Relaxed structures from a DFT study of the reaction Ru(EtCp)2 → Ru(EtCp)* + EtCp* (dissociative adsorption) on bare Ir(111)

They can include metastable forms and reference structures, such as a clean host or a free molecule. Learned potentials proposed many of the starting structures, and made any amorphous part.

A slab (C14H18Ir64Ru), relaxed in r2SCAN+rVV10 with the first 32 atoms held:
97
Lattice="10.8437 0 0 -5.4218 9.3909 0 0 0 27.5" pbc="T T F"
Ir 0 1.565 6
Ir 2.711 1.565 6
Ir 5.422 1.565 6
Ir 8.133 1.565 6
Ir -1.355 3.913 6
Ir 1.355 3.913 6
Ir 4.066 3.913 6
Ir 6.777 3.913 6
Ir -2.711 6.261 6
Ir 0 6.261 6
Ir 2.711 6.261 6
Ir 5.422 6.261 6
Ir -4.066 8.608 6
Ir -1.355 8.608 6
Ir 1.355 8.608 6
Ir 4.066 8.608 6
Ir 1.355 0.783 8.213
Ir 4.066 0.783 8.213
Ir 6.777 0.783 8.213
Ir 9.488 0.783 8.213
Ir 0 3.13 8.213
Ir 2.711 3.13 8.213
Ir 5.422 3.13 8.213
Ir 8.133 3.13 8.213
Ir -1.356 5.478 8.213
Ir 1.355 5.478 8.213
Ir 4.066 5.478 8.213
Ir 6.777 5.478 8.213
Ir -2.711 7.826 8.213
Ir 0 7.826 8.213
Ir 2.711 7.826 8.213
Ir 5.422 7.826 8.213
Ir -0.003 0.019 10.409
Ir 2.705 0.003 10.385
Ir 8.135 0.009 10.396
Ir -1.349 2.342 10.425
Ir 1.345 2.351 10.411
Ir 4.065 2.35 10.377
Ir 6.788 2.353 10.401
Ir -2.7 4.687 10.404
Ir -0.002 4.68 10.403
Ir 2.7 4.697 10.397
Ir 5.416 4.705 10.377
Ir -4.065 7.047 10.391
Ir -1.358 7.036 10.392
Ir 1.351 7.038 10.396
Ir 4.065 7.056 10.395
Ir 0.002 9.388 10.383
Ir 2.749 1.531 12.539
Ir 4.084 3.918 12.533
Ir 5.408 1.552 12.55
Ir 8.113 1.554 12.644
Ir -1.402 3.921 12.631
Ir 1.386 3.919 12.634
Ir 6.774 3.928 12.568
Ir -2.716 6.282 12.587
Ir -0.001 6.265 12.567
Ir 2.719 6.278 12.57
Ir 5.419 6.273 12.559
Ir -4.06 8.609 12.569
Ir -1.345 8.595 12.571
Ir 1.357 8.614 12.57
Ir 4.066 8.62 12.574
Ir 0.011 1.585 12.705
C 0.381 2.238 14.729
C 1.477 3.264 14.694
Ru 8.054 3.354 14.79
H 2.494 2.902 14.86
H 2.485 5.854 14.878
H 5.172 4.281 14.982
H 0.682 1.27 15.143
H 5.676 1.644 15.167
H 5.235 6.582 15.41
C -0.736 2.89 15.503
C 1.049 4.417 15.48
C 5.969 3.828 15.555
H 0.461 7.153 15.609
C 6.234 2.433 15.655
H -3.141 6.41 15.666
C 1.925 5.577 15.797
C -0.223 4.19 15.927
H -1.073 2.226 16.298
C 6.939 4.536 16.329
C 1.213 6.81 16.327
C 5.709 6.74 16.385
C 7.34 2.252 16.536
H -0.776 4.897 16.531
H 2.706 5.246 16.497
C 7.054 6.026 16.464
H 1.925 7.625 16.475
H 5.845 7.817 16.497
H 7.76 1.304 16.831
C 7.759 3.55 16.96
H 5.024 6.392 17.162
H 0.716 6.616 17.281
H -3.286 6.253 17.408
H 8.576 3.763 17.632

A slab (C14H18Ir64Ru), relaxed in r2SCAN+rVV10 with the first 32 atoms held:
97
Lattice="10.8437 0 0 -5.4218 9.3909 0 0 0 27.5" pbc="T T F"
Ir 0 1.565 6
Ir 2.711 1.565 6
Ir 5.422 1.565 6
Ir 8.133 1.565 6
Ir -1.355 3.913 6
Ir 1.355 3.913 6
Ir 4.066 3.913 6
Ir 6.777 3.913 6
Ir -2.711 6.261 6
Ir 0 6.261 6
Ir 2.711 6.261 6
Ir 5.422 6.261 6
Ir -4.066 8.608 6
Ir -1.355 8.608 6
Ir 1.355 8.608 6
Ir 4.066 8.608 6
Ir 1.355 0.783 8.213
Ir 4.066 0.783 8.213
Ir 6.777 0.783 8.213
Ir 9.488 0.783 8.213
Ir 0 3.13 8.213
Ir 2.711 3.13 8.213
Ir 5.422 3.13 8.213
Ir 8.133 3.13 8.213
Ir -1.356 5.478 8.213
Ir 1.355 5.478 8.213
Ir 4.066 5.478 8.213
Ir 6.777 5.478 8.213
Ir -2.711 7.826 8.213
Ir 0 7.826 8.213
Ir 2.711 7.826 8.213
Ir 5.422 7.826 8.213
Ir -0.003 0.018 10.41
Ir 2.705 0.003 10.385
Ir 8.135 0.009 10.395
Ir -1.348 2.342 10.425
Ir 1.346 2.351 10.411
Ir 4.065 2.35 10.377
Ir 6.788 2.353 10.401
Ir -2.7 4.687 10.404
Ir -0.001 4.68 10.403
Ir 2.701 4.697 10.397
Ir 5.416 4.704 10.377
Ir -4.066 7.048 10.391
Ir -1.357 7.036 10.392
Ir 1.351 7.038 10.396
Ir 4.065 7.056 10.395
Ir 0.002 9.388 10.384
Ir 2.749 1.53 12.538
Ir 4.084 3.918 12.533
Ir 5.408 1.552 12.55
Ir 8.114 1.554 12.644
Ir -1.402 3.92 12.631
Ir 1.386 3.919 12.633
Ir 6.775 3.927 12.568
Ir -2.716 6.282 12.586
Ir -0.001 6.265 12.567
Ir 2.72 6.278 12.57
Ir 5.419 6.272 12.559
Ir -4.06 8.608 12.57
Ir -1.346 8.595 12.571
Ir 1.357 8.614 12.57
Ir 4.066 8.619 12.574
Ir 0.012 1.584 12.705
C 0.387 2.233 14.729
C 1.478 3.263 14.694
Ru 8.059 3.345 14.789
H 2.497 2.905 14.858
H 2.47 5.86 14.872
H 5.191 4.297 14.99
H 0.693 1.266 15.142
H 5.668 1.65 15.155
C -0.731 2.879 15.505
C 1.047 4.414 15.48
H 5.265 6.606 15.465
C 6.234 2.432 15.647
C 5.982 3.83 15.559
H 0.44 7.142 15.624
H -3.121 6.398 15.688
C 1.918 5.578 15.795
C -0.222 4.18 15.931
H -1.069 2.212 16.297
C 6.957 4.522 16.342
C 1.203 6.806 16.333
C 5.743 6.73 16.442
C 7.337 2.233 16.527
H -0.777 4.884 16.539
H 2.707 5.251 16.487
C 7.085 6.008 16.491
H 1.91 7.626 16.472
H 5.883 7.802 16.591
H 7.748 1.277 16.814
C 7.766 3.522 16.965
H 5.06 6.357 17.21
H 0.719 6.607 17.292
H -3.238 6.221 17.43
H 8.585 3.721 17.638

A slab (C14H18Ir64Ru), relaxed in r2SCAN+rVV10 with the first 32 atoms held:
97
Lattice="10.8437 0 0 -5.4218 9.3909 0 0 0 27.5" pbc="T T F"
Ir 0 1.565 6
Ir 2.711 1.565 6
Ir 5.422 1.565 6
Ir 8.133 1.565 6
Ir -1.355 3.913 6
Ir 1.355 3.913 6
Ir 4.066 3.913 6
Ir 6.777 3.913 6
Ir -2.711 6.261 6
Ir 0 6.261 6
Ir 2.711 6.261 6
Ir 5.422 6.261 6
Ir -4.066 8.608 6
Ir -1.355 8.608 6
Ir 1.355 8.608 6
Ir 4.066 8.608 6
Ir 1.355 0.783 8.213
Ir 4.066 0.783 8.213
Ir 6.777 0.783 8.213
Ir 9.488 0.783 8.213
Ir 0 3.13 8.213
Ir 2.711 3.13 8.213
Ir 5.422 3.13 8.213
Ir 8.133 3.13 8.213
Ir -1.356 5.478 8.213
Ir 1.355 5.478 8.213
Ir 4.066 5.478 8.213
Ir 6.777 5.478 8.213
Ir -2.711 7.826 8.213
Ir 0 7.826 8.213
Ir 2.711 7.826 8.213
Ir 5.422 7.826 8.213
Ir -0.006 0.01 10.396
Ir 2.703 0.015 10.39
Ir 5.423 0.004 10.382
Ir 8.135 0.011 10.389
Ir -1.346 2.356 10.427
Ir 1.341 2.353 10.411
Ir 4.062 2.356 10.383
Ir 6.789 2.352 10.404
Ir -2.7 4.686 10.402
Ir 0.007 4.689 10.406
Ir 2.683 4.684 10.415
Ir 5.42 4.696 10.39
Ir -4.067 7.046 10.384
Ir -1.356 7.039 10.391
Ir 1.354 7.04 10.388
Ir 4.059 7.046 10.388
Ir 2.748 1.551 12.548
Ir 0.002 1.524 12.632
Ir 5.414 1.55 12.556
Ir 8.125 1.568 12.648
Ir -1.389 3.931 12.607
Ir 4.076 3.924 12.55
Ir 6.784 3.921 12.584
Ir -2.718 6.281 12.575
Ir 0 6.285 12.556
Ir 2.719 6.272 12.563
Ir 5.415 6.271 12.557
Ir -4.06 8.59 12.554
Ir -1.354 8.612 12.563
Ir 1.358 8.625 12.564
Ir 4.054 8.598 12.567
Ir 1.329 3.929 12.818
C 0.381 1.751 14.701
C 1.448 2.802 14.662
Ru 8.236 3.359 14.817
H 2.471 2.557 14.948
H 5.379 2.418 14.96
C 0.867 4.081 14.997
H 0.644 6.905 15.003
H 0.698 0.779 15.078
H 5.746 5.063 15.163
H 2.616 5.289 15.238
H -2.223 6.764 15.294
C -0.728 2.369 15.486
C 6.139 2.901 15.559
C -0.493 3.77 15.564
H -3.903 7.162 15.628
C 6.337 4.312 15.668
C 1.66 5.133 15.749
C 0.957 6.466 15.958
C -2.93 6.996 16.096
H 9.714 1.767 16.291
C 7.092 2.245 16.38
H -0.761 4.378 16.419
H 1.63 7.18 16.437
H 7.2 1.178 16.496
C 7.405 4.552 16.576
H 0.068 6.369 16.585
H -2.616 7.933 16.562
H 1.9 4.702 16.733
C 7.863 3.266 17.003
C -2.978 5.868 17.116
H -1.997 5.735 17.583
H 8.685 3.11 17.686
H 7.187 6.138 17.936

A slab (C14H18Ir64Ru), relaxed in r2SCAN+rVV10 with the first 32 atoms held:
97
Lattice="10.8437 0 0 -5.4218 9.3909 0 0 0 27.5" pbc="T T F"
Ir 0 1.565 6
Ir 2.711 1.565 6
Ir 5.422 1.565 6
Ir 8.133 1.565 6
Ir -1.356 3.913 6
Ir 1.356 3.913 6
Ir 4.066 3.913 6
Ir 6.777 3.913 6
Ir -2.711 6.261 6
Ir 0 6.261 6
Ir 2.711 6.261 6
Ir 5.422 6.261 6
Ir -4.066 8.608 6
Ir -1.356 8.608 6
Ir 1.356 8.608 6
Ir 4.066 8.608 6
Ir 1.356 0.783 8.214
Ir 4.066 0.783 8.214
Ir 6.777 0.783 8.214
Ir 9.488 0.783 8.214
Ir 0 3.13 8.214
Ir 2.711 3.13 8.214
Ir 5.422 3.13 8.214
Ir 8.133 3.13 8.214
Ir -1.356 5.478 8.214
Ir 1.356 5.478 8.214
Ir 4.066 5.478 8.214
Ir 6.777 5.478 8.214
Ir -2.711 7.826 8.214
Ir 0 7.826 8.214
Ir 2.711 7.826 8.214
Ir 5.422 7.826 8.214
Ir -0.001 0.002 10.392
Ir 2.708 0 10.391
Ir 5.419 0.001 10.394
Ir 8.13 0.001 10.393
Ir -1.357 2.349 10.391
Ir 1.353 2.349 10.393
Ir 6.775 2.349 10.393
Ir 4.064 2.35 10.394
Ir -2.713 4.698 10.392
Ir -0.002 4.697 10.391
Ir 2.708 4.697 10.395
Ir 5.42 4.697 10.393
Ir -1.359 7.045 10.391
Ir 1.354 7.044 10.393
Ir 4.065 7.045 10.393
Ir 6.775 7.045 10.391
Ir -0.004 1.564 12.57
Ir 2.712 1.561 12.568
Ir 5.423 1.563 12.57
Ir 8.135 1.565 12.569
Ir -1.359 3.908 12.568
Ir 1.356 3.912 12.57
Ir 4.068 3.914 12.574
Ir 6.78 3.914 12.569
Ir -2.711 6.26 12.571
Ir -0.003 6.262 12.566
Ir 2.714 6.261 12.573
Ir 5.424 6.262 12.57
Ir -4.066 8.607 12.571
Ir -1.356 8.607 12.57
Ir 1.355 8.61 12.571
Ir 4.069 8.609 12.57
H 0.195 5.399 14.911
H 2.154 2.137 14.963
H 4.183 3.951 15.102
H 2.722 6.463 15.244
H 1.165 8.422 15.343
H 5.393 1.771 15.455
H 6.493 3.15 15.56
H 2.83 8.928 15.658
C 2.225 2.243 16.04
C 5.64 2.663 16.042
C 0.257 5.408 15.994
C 2 8.333 16.049
C 4.445 3.61 16.12
C 2.405 6.869 16.219
H -1.554 4.241 16.593
C 3.249 2.964 16.733
H 4.715 4.512 16.678
H 0.444 1.102 16.763
C 1.29 6.037 16.757
C -0.67 4.789 16.883
H 3.275 6.796 16.878
C 1.315 1.697 16.991
H 5.946 2.331 17.038
H 1.675 8.767 16.997
Ru 1.306 3.883 17.169
C 2.961 2.85 18.132
C 0.984 5.804 18.138
C -0.22 5.037 18.215
C 1.772 2.071 18.29
H 3.55 3.277 18.93
H 1.567 6.156 18.976
H -0.704 4.706 19.121
H 1.305 1.812 19.228

A slab (C14H18Ir64Ru), relaxed in r2SCAN+rVV10 with the first 32 atoms held:
97
Lattice="10.8437 0 0 -5.4218 9.3909 0 0 0 27.5" pbc="T T F"
Ir 0 1.565 6
Ir 2.711 1.565 6
Ir 5.422 1.565 6
Ir 8.133 1.565 6
Ir -1.355 3.913 6
Ir 1.355 3.913 6
Ir 4.066 3.913 6
Ir 6.777 3.913 6
Ir -2.711 6.261 6
Ir 0 6.261 6
Ir 2.711 6.261 6
Ir 5.422 6.261 6
Ir -4.066 8.608 6
Ir -1.355 8.608 6
Ir 1.355 8.608 6
Ir 4.066 8.608 6
Ir 1.355 0.783 8.213
Ir 4.066 0.783 8.213
Ir 6.777 0.783 8.213
Ir 9.488 0.783 8.213
Ir 0 3.13 8.213
Ir 2.711 3.13 8.213
Ir 5.422 3.13 8.213
Ir 8.133 3.13 8.213
Ir -1.356 5.478 8.213
Ir 1.355 5.478 8.213
Ir 4.066 5.478 8.213
Ir 6.777 5.478 8.213
Ir -2.711 7.826 8.213
Ir 0 7.826 8.213
Ir 2.711 7.826 8.213
Ir 5.422 7.826 8.213
Ir 0 0.018 10.396
Ir 2.703 0.02 10.391
Ir 5.415 0.005 10.379
Ir 8.137 0.008 10.384
Ir 1.35 2.348 10.422
Ir 4.039 2.34 10.409
Ir 6.778 2.341 10.374
Ir -1.346 2.352 10.426
Ir -2.706 4.685 10.384
Ir -0.007 4.683 10.416
Ir 2.698 4.684 10.401
Ir 5.426 4.686 10.403
Ir -4.06 7.047 10.406
Ir -1.348 7.041 10.372
Ir 1.353 7.038 10.38
Ir 4.075 7.035 10.397
Ir -4.079 8.604 12.539
Ir 8.108 1.54 12.559
Ir 5.439 1.557 12.556
Ir 4.066 3.931 12.55
Ir 6.706 3.853 12.621
Ir -1.412 3.955 12.602
Ir 0.014 6.283 12.556
Ir 2.712 6.277 12.565
Ir 5.441 6.255 12.61
Ir -2.695 6.373 12.583
Ir -1.332 8.6 12.554
Ir 1.356 8.608 12.563
Ir 4.041 8.586 12.557
Ir -0.043 1.566 12.736
Ir 1.348 3.938 12.653
Ir 2.739 1.567 12.803
Ru 7.612 5.01 14.555
C 0.118 2.415 14.732
C 1.308 3.318 14.679
C 2.031 1.048 14.805
C 0.549 1.053 14.771
C 2.496 2.407 14.826
H 5.179 1.408 15.055
H -0.848 2.749 15.087
H 4.163 3.73 15.062
H -0.038 0.236 15.173
H 2.579 0.224 15.241
H -1.585 7.951 15.191
H 1.299 4.196 15.327
H 0.342 6.381 15.277
C 3.689 2.894 15.603
C 4.727 1.846 15.956
H 0.729 7.926 16.01
C 0.108 7.035 16.126
H 6.521 7.181 16.142
C -1.365 7.407 16.122
C -2.296 6.244 16.242
C 7.123 6.291 16.26
H -0.919 4.501 16.354
C -1.932 4.872 16.367
H 4.291 1.032 16.539
H 5.532 2.285 16.545
H 3.287 3.334 16.528
C 6.614 4.961 16.478
C 7.734 4.084 16.555
H 5.574 4.693 16.575
H 7.706 3.013 16.685
H -1.58 8.099 16.946
H 0.396 6.526 17.05

A slab (C14H18Ir64Ru), relaxed in r2SCAN+rVV10 with the first 32 atoms held:
97
Lattice="10.8437 0 0 -5.4218 9.3909 0 0 0 27.5" pbc="T T F"
Ir 0 1.565 6
Ir 2.711 1.565 6
Ir 5.422 1.565 6
Ir 8.133 1.565 6
Ir -1.355 3.913 6
Ir 1.355 3.913 6
Ir 4.066 3.913 6
Ir 6.777 3.913 6
Ir -2.711 6.261 6
Ir 0 6.261 6
Ir 2.711 6.261 6
Ir 5.422 6.261 6
Ir -4.066 8.608 6
Ir -1.355 8.608 6
Ir 1.355 8.608 6
Ir 4.066 8.608 6
Ir 1.355 0.783 8.213
Ir 4.066 0.783 8.213
Ir 6.777 0.783 8.213
Ir 9.488 0.783 8.213
Ir 0 3.13 8.213
Ir 2.711 3.13 8.213
Ir 5.422 3.13 8.213
Ir 8.133 3.13 8.213
Ir -1.356 5.478 8.213
Ir 1.355 5.478 8.213
Ir 4.066 5.478 8.213
Ir 6.777 5.478 8.213
Ir -2.711 7.826 8.213
Ir 0 7.826 8.213
Ir 2.711 7.826 8.213
Ir 5.422 7.826 8.213
Ir 0 0.018 10.394
Ir 2.705 0.017 10.392
Ir 5.414 0.006 10.382
Ir 8.134 0.013 10.381
Ir 1.353 2.345 10.421
Ir 4.042 2.338 10.408
Ir -1.35 2.351 10.427
Ir 6.782 2.356 10.39
Ir -2.703 4.688 10.386
Ir -0.004 4.684 10.411
Ir 2.696 4.684 10.4
Ir 5.425 4.688 10.396
Ir -4.061 7.047 10.401
Ir -1.357 7.035 10.389
Ir 1.348 7.038 10.379
Ir 4.069 7.039 10.387
Ir 4.081 3.934 12.546
Ir -4.077 8.587 12.536
Ir 8.111 1.533 12.567
Ir 5.442 1.553 12.562
Ir -1.358 3.924 12.606
Ir 6.702 3.868 12.633
Ir 0.024 6.281 12.559
Ir 2.71 6.276 12.565
Ir 5.405 6.271 12.568
Ir -2.705 6.365 12.598
Ir -1.326 8.602 12.558
Ir 1.359 8.606 12.565
Ir 4.035 8.588 12.556
Ir -0.034 1.556 12.739
Ir 1.354 3.93 12.66
Ir 2.75 1.562 12.784
Ru 7.965 4.84 14.519
C 0.157 2.36 14.746
C 1.336 3.277 14.685
C 0.6 1.002 14.767
C 2.082 1.011 14.783
C 2.532 2.375 14.801
H -0.806 2.685 15.115
H 0.022 0.178 15.165
H 2.65 0.195 15.214
H 4.077 3.796 15.178
H 1.323 4.153 15.334
H 0.488 6.262 15.258
H -1.442 7.844 15.282
H 4.574 2.126 15.383
C 3.747 2.821 15.564
H 6.715 7.041 15.949
H 0.897 7.782 16.032
C 0.278 6.889 16.132
C -3.551 6.151 16.157
C -1.195 7.258 16.18
H 5.717 4.572 16.339
C -2.127 6.093 16.261
C 6.76 4.839 16.357
C -1.785 4.725 16.483
C 7.858 3.957 16.567
H -0.782 4.345 16.595
H 7.794 2.888 16.71
H 0.59 6.351 17.031
H -1.391 7.912 17.04
C 3.44 2.914 17.061
H 2.665 3.656 17.264
H 3.092 1.951 17.443
H 4.33 3.195 17.628

A slab (C14H18Ir64Ru), relaxed in r2SCAN+rVV10 with the first 32 atoms held:
97
Lattice="10.8437 0 0 -5.4218 9.3909 0 0 0 27.5" pbc="T T F"
Ir 0 1.565 6
Ir 2.711 1.565 6
Ir 5.422 1.565 6
Ir 8.133 1.565 6
Ir -1.355 3.913 6
Ir 1.355 3.913 6
Ir 4.066 3.913 6
Ir 6.777 3.913 6
Ir -2.711 6.261 6
Ir 0 6.261 6
Ir 2.711 6.261 6
Ir 5.422 6.261 6
Ir -4.066 8.608 6
Ir -1.355 8.608 6
Ir 1.355 8.608 6
Ir 4.066 8.608 6
Ir 1.355 0.783 8.213
Ir 4.066 0.783 8.213
Ir 6.777 0.783 8.213
Ir 9.488 0.783 8.213
Ir 0 3.13 8.213
Ir 2.711 3.13 8.213
Ir 5.422 3.13 8.213
Ir 8.133 3.13 8.213
Ir -1.356 5.478 8.213
Ir 1.355 5.478 8.213
Ir 4.066 5.478 8.213
Ir 6.777 5.478 8.213
Ir -2.711 7.826 8.213
Ir 0 7.826 8.213
Ir 2.711 7.826 8.213
Ir 5.422 7.826 8.213
Ir 0 0.017 10.395
Ir 2.704 0.02 10.391
Ir 5.415 0.005 10.38
Ir 8.137 0.008 10.384
Ir 1.351 2.347 10.421
Ir 4.04 2.34 10.409
Ir 6.779 2.342 10.374
Ir -1.346 2.351 10.427
Ir -2.706 4.685 10.383
Ir -0.007 4.682 10.416
Ir 2.698 4.684 10.401
Ir 5.426 4.687 10.403
Ir -4.059 7.047 10.406
Ir -1.348 7.04 10.372
Ir 1.353 7.038 10.381
Ir 4.075 7.035 10.397
Ir -4.079 8.602 12.539
Ir 8.108 1.54 12.558
Ir 5.44 1.557 12.557
Ir 4.067 3.931 12.551
Ir 6.708 3.854 12.623
Ir -1.41 3.954 12.601
Ir 0.015 6.284 12.557
Ir 2.71 6.276 12.567
Ir 5.439 6.256 12.608
Ir -2.695 6.372 12.584
Ir -1.333 8.603 12.552
Ir 1.355 8.607 12.565
Ir 4.04 8.586 12.556
Ir -0.041 1.561 12.733
Ir 1.344 3.937 12.651
Ir 2.741 1.57 12.804
Ru 7.634 5.005 14.558
C 0.114 2.396 14.727
C 1.291 3.316 14.677
C 0.563 1.04 14.766
C 2.045 1.056 14.805
C 2.49 2.421 14.827
H 5.185 1.446 15.097
H -0.859 2.712 15.08
H 4.153 3.757 15.058
H -0.015 0.216 15.166
H 2.601 0.238 15.244
H 1.269 4.197 15.32
H -1.46 8.034 15.396
H -0.259 6.779 15.458
C 3.676 2.927 15.605
C 4.71 1.886 15.984
C -1.095 7.212 16.021
H -4.095 7.291 16.099
C -2.157 6.18 16.185
C -3.571 6.357 16.238
H -0.932 4.336 16.347
C -1.913 4.786 16.358
H 3.263 3.379 16.52
C 6.656 5.079 16.494
H 4.263 1.074 16.562
H 5.496 2.333 16.592
C 7.696 4.111 16.589
H 5.597 4.9 16.602
H 7.578 3.049 16.743
H 0.204 8.465 17.218
C -0.597 7.739 17.367
H -1.403 8.224 17.924
H -0.21 6.926 17.985

A slab (C14H18Ir64Ru), relaxed in r2SCAN+rVV10 with the first 32 atoms held:
97
Lattice="10.8437 0 0 -5.4218 9.3909 0 0 0 27.5" pbc="T T F"
Ir 0 1.565 6
Ir 2.711 1.565 6
Ir 5.422 1.565 6
Ir 8.133 1.565 6
Ir -1.356 3.913 6
Ir 1.356 3.913 6
Ir 4.066 3.913 6
Ir 6.777 3.913 6
Ir -2.711 6.261 6
Ir 0 6.261 6
Ir 2.711 6.261 6
Ir 5.422 6.261 6
Ir -4.066 8.608 6
Ir -1.356 8.608 6
Ir 1.356 8.608 6
Ir 4.066 8.608 6
Ir 1.356 0.783 8.214
Ir 4.066 0.783 8.214
Ir 6.777 0.783 8.214
Ir 9.488 0.783 8.214
Ir 0 3.13 8.214
Ir 2.711 3.13 8.214
Ir 5.422 3.13 8.214
Ir 8.133 3.13 8.214
Ir -1.356 5.478 8.214
Ir 1.356 5.478 8.214
Ir 4.066 5.478 8.214
Ir 6.777 5.478 8.214
Ir -2.711 7.826 8.214
Ir 0 7.826 8.214
Ir 2.711 7.826 8.214
Ir 5.422 7.826 8.214
Ir 8.127 0.002 10.382
Ir -1.349 2.342 10.377
Ir 1.371 2.328 10.385
Ir 6.76 2.343 10.383
Ir 4.047 2.352 10.416
Ir -2.715 4.711 10.391
Ir 0.012 4.696 10.409
Ir 2.712 4.695 10.394
Ir 5.407 4.695 10.402
Ir 1.357 7.034 10.405
Ir 4.084 7.048 10.366
Ir -4.065 7.06 10.401
Ir -1.348 7.051 10.409
Ir -5.406 9.382 10.401
Ir -2.711 9.388 10.417
Ir -0.023 9.378 10.414
Ir -0.039 1.585 12.54
Ir 5.447 1.602 12.548
Ir -2.707 6.222 12.542
Ir 2.718 1.573 12.627
Ir 8.128 1.572 12.562
Ir 1.264 3.849 12.598
Ir -1.398 3.902 12.567
Ir 4.039 3.943 12.627
Ir 6.764 3.913 12.568
Ir 0.04 6.231 12.614
Ir 5.407 6.253 12.556
Ir 2.731 6.361 12.61
Ir 1.365 8.635 12.565
Ir 4.045 8.602 12.556
Ir -4.099 8.598 12.744
Ir -1.323 8.601 12.78
Ru 1.975 5.153 14.558
C 1.523 0.115 14.736
C 2.725 0.989 14.664
C 3.9 0.064 14.792
C -3.493 8.134 14.78
C -2.009 8.104 14.792
H 0.569 0.478 15.099
H 5.454 1.487 15.179
H -4.083 7.33 15.203
H -1.46 7.273 15.221
H 2.736 1.888 15.274
H 0.534 9.208 15.324
H 3.676 8.221 15.41
C 5.129 0.5 15.541
H 4.877 6.095 15.987
H -0.447 5.201 16.158
H 0.987 2.946 16.276
C 0.624 5.144 16.279
C 1.382 3.946 16.358
C 2.756 4.314 16.441
C 1.532 6.257 16.385
H 1.253 7.3 16.367
C 3.984 8.011 16.44
H 3.599 3.639 16.461
C 2.859 5.745 16.501
H 4.933 8.516 16.622
C 4.13 6.514 16.671
C 4.861 0.557 17.047
H 3.244 8.448 17.115
H 4.048 1.248 17.283
H -0.843 8.964 17.429
H 5.752 0.889 17.584
H 4.507 6.332 17.686
